With DFT-HSE06, we obtain for a nearest-neighbor C(O)–F(O) pair in monoclinic hafnia (P2₁/c) (charge 0, spin 1/2, on the O site with 4 Hf at a mean 2.20 Å and the O site with 3 Hf at a mean 2.08 Å, about C1 symmetry, nucleus: Hf with 5 O at 2.02 to 2.27 Å, 1 C at 2.19 Å and 1 F at 2.34 Å, 2.19 Å from the atom with the most spin) (remark: this charge is never the stable one; the isotropic part lacks core polarization) a principal ¹⁷⁷Hf hyperfine value (smallest in size) of 22.7 MHz, a principal ¹⁷⁷Hf hyperfine value (middle in size) of 24.5 MHz and a principal ¹⁷⁷Hf hyperfine value (largest in size) of 38.6 MHz.